| Formula | Symmetry | System | Functional | Remark | Result |
|---|---|---|---|---|---|
| monoclinic hafnium dioxide | - | Rh_i, ground-state structure at each charge state q | DD-r2SCAN | not checked against measurements | defect relaxation volume in charge state -1 at E_F = E_VBM 9.9 Å3; relaxation volume for q = -1, E_F at the CBM 8.7 Å3; sensitivity of the defect formation energy to biaxial tensile strain in the (001) plane, charge state -1, electron chemical potential at the VBM -219 meV/%; dE_f/dε (uniaxial stress ∥ [100], tensile ε > 0, q = -1, E_F = E_VBM) -84 meV/% |
| 4H-SiC | P63mc | C on Si's site next to Sc on Si's site, in its lowest form at each charge | DD-r2SCAN | not checked against measurements | defect relaxation volume in charge state -1 at E_F = E_VBM -0.1 Å3; relaxation volume for q = -1, E_F at the CBM -0.6 Å3; sensitivity of the defect formation energy to biaxial tensile strain in the (001) plane, charge state -1, electron chemical potential at the VBM -31 meV/%; lowest slope of formation energy vs. tensile strain among defect orientations, uniaxial stress along [100], charge -1, Fermi level at the valence band maximum -48 meV/%; maximum strain derivative of the defect formation energy over orientations, uniaxial tension along [100], charge state -1, Fermi level at the VBM 12 meV/% |
| boron nitride (BN) | No. 216 | Pd_i, at the global minimum of its migration energy profile | hybrid DFT (HSE06) | not checked against measurements | defect relaxation volume for q = 0 22.0 Å3 |
| titanium monocarbide (TiC) | No. 225 | P_i, lowest-energy site, kick-out configuration: P on C site with the C atom ejected, P coordinated by 1 C and 6 Ti, host C off lattice sites | DFT (r2SCAN) | rough, from a coarse k-mesh | relaxation volume ΔV_rel 16.1 Å3 |
| monoclinic ZrO2 | P21/c | Ca on Zr's site next to N on O's site, in its lowest form at each charge | hybrid DFT (HSE06) | not checked against measurements | defect relaxation volume in charge state +3 at E_F = E_VBM 16.8 Å3; relaxation volume for q = +3, E_F at the CBM 15.1 Å3; sensitivity of the defect formation energy to biaxial tensile strain in the (001) plane, charge state +3, electron chemical potential at the VBM -132 meV/%; dE_f/dε (uniaxial stress ∥ [100], tensile ε > 0, q = +3, E_F = E_VBM) -80 meV/% |
| θ-aluminium oxide | No. 12 | Ar_i, at the global minimum of its migration energy profile | DFT (PBEsol) | not checked against measurements | defect relaxation volume for q = 0 18.6 Å3 |
| diamond cubic elemental silicon | - | In_Si–Ni_i complex, ground-state structure at each charge state q | DFT (r2SCAN) | - | defect relaxation volume in charge state -1 at E_F = E_VBM 14.5 Å3; relaxation volume for q = -1, E_F at the CBM 17.4 Å3; sensitivity of the defect formation energy to biaxial tensile strain in the (001) plane, charge state -1, electron chemical potential at the VBM -111 meV/%; lowest slope of formation energy vs. tensile strain among defect orientations, uniaxial stress along [110], charge -1, Fermi level at the valence band maximum -58 meV/%; maximum strain derivative of the defect formation energy over orientations, uniaxial tension along [110], charge state -1, Fermi level at the VBM -47 meV/% |
| alpha-quartz SiO2 | P3221 | N on O's site next to Sn on Si's site, in its lowest form at each charge | hybrid DFT (HSE06) | not checked against measurements | defect relaxation volume for q = 0 15.5 Å3 |
| zircon-type hafnium orthosilicate | - | S_O–V_O complex, at the global minimum of its migration energy profile | hybrid DFT (HSE06) | not checked against measurements | defect relaxation volume in charge state +2 at E_F = E_VBM 9.7 Å3; relaxation volume for q = +2, E_F at the CBM 17.6 Å3 |
| cassiterite (stannic oxide) | - | Pt_i, at the global minimum of its migration energy profile | DFT (r2SCAN) | not checked against measurements | defect relaxation volume in charge state +2 at E_F = E_VBM 14.9 Å3; relaxation volume for q = +2, E_F at the CBM 32.1 Å3 |